Within AM05, monoclinic AgO3Se (P21/m, monoclinic) (+4.5% biaxial strain parallel to (001)) is found to have a computed band gap of 0.8 eV.

Within HSE06 hybrid DFT, orthorhombic AlN7Sc6 (Immm, orthorhombic) (-0.8% biaxial strain parallel to (001)) (remark: without LO-TO splitting) is found to have a highest zone-center phonon frequency of 741 cm⁻¹.

Within DFT (PBEsol), tetragonal Cu2HfPt (P4/mmm, tetragonal) is found to have an elastic Debye temperature of 210.4 K.

Within HSEsol, MoCr5 (C2/m) is found to have a volume of 12 Å³ per atom.